[r2SCAN] Y2GaSnGe [P21/m], Li substituting for Ga, 1 in 6: density of states within about 0.4 eV of the Fermi energy = 0.493 states/eV per atom